Task: estimate the DFT-r2SCAN result for lithium imide(101) [Pnma, no. 62].
Answer: E_surf 0.53 J/m²

Task: estimate the DFT-HSE06 result for Ag₂HgSiO₄ [Fmm2, no. 42].
Answer: n-type Fermi surface complexity factor N_v*K* from HSE06 1, HSE06 electron effective mass along the lightest direction 0.29 m₀, m_e* (HSE06, heaviest direction) 0.39 m₀, assured n-type complexity factor calculated with the HSE06 hybrid functional 1, assured electron density-of-states effective mass (HSE06) 0.33 m₀ and minimum vertical separation between the two lowest conduction bands near the CBM (HSE06, up to 5 eV) 4.92 eV

Q: What does DFT-r2SCAN give for ZnH4As2O8 [Fdd2]?
A: The magnetization M is 0.00 μ_B/atom.

Task: estimate the r²SCAN+rVV10 result for cesium manganese selenide (CsMn₂Se₃) [Cmcm, no. 63].
Answer: ΔH_f -1.00 eV atom⁻¹

Task: estimate the DFT-r2SCAN result for interstitial He in BaNb4O6 [P4/mmm].
Answer: binding energy E_b of one inserted He atom -1.36 eV, excess volume of the cell with one added He atom over the pristine cell 3.2 Å3 and change in total magnetic moment of the cell on adding one He atom 0.00 μ_B

Q: What does PBE0 give for calcium lutetium scandium oxide (CaLuScO₄) [Pnma, no. 62]?
A: The computed electronic band gap is 6.11 eV.

Q: What does DFT-r2SCAN give for Na₁₄Cd₃Sb₄O₂₀ [P1̄, no. 2]?
A: The mean atomic volume is 12.3 A^3/atom.

Task: estimate the DFT-r2SCAN result for the (100) face of iron nickel phosphide (FeNiP) [Pnma, no. 62].
Answer: E_surf 1.41 J/m²

Q: What does DFT-r2SCAN give for BaCH₄(100) [Pnma, no. 62]?
A: The E_surf is 0.08 J/m².

Q: What does r²SCAN+rVV10 give for Li₁₀PbHg₅Sn₄Te₂₀ [I222, no. 23]?
A: The mean atomic volume is 32.4 A^3/atom.

Task: estimate the DFT-r2SCAN result for molybdenum mononitride [Pm3̄m, no. 221].
Answer: bulk elastic modulus 334 GPa
Experimentally, MoN (δ, hexagonal) has a bulk modulus of 345 GPa.

Task: estimate the DFT-r2SCAN result for NiPdSi [P4/nmm].
Answer: ΔH_f -0.65 eV atom⁻¹

Task: estimate the derived from HSE06, and from the study of self-trapping (r²SCAN, with the carrier's self-interaction removed), with any spin-orbit correction result for Zn₇Ge(SH)₈Cl₈ [P1, no. 1].
Answer: computed band gap (including any spin-orbit correction) minus the self-trapped hole level depth 1.78 eV

Task: estimate the the study of doping limits (r²SCAN, against HSE06's band edges) result for Ba2Bi2O5 [P21/c].
Answer: n-type dopability limit below the conduction-band minimum (CBM) 0.25 eV and Fermi-level limit for hole doping, measured upward from the top of the valence band 0.85 eV

Task: estimate the RPBE result for the (100) face of scandium zirconium sulfide (Sc₂ZrS₄) [I4/mmm, no. 139].
Answer: ΔE_ads of undissociated CO₂ at the RPBE level -0.17 eV

Task: estimate the r²SCAN+rVV10 result for MgHg2Cd8RuS12 [P1].
Answer: maximum on-site magnetic moment 2.45 μ_B, magnetization 0.00 T and E(lowest non-FM order) − E(FM) -10 meV per magnetic atom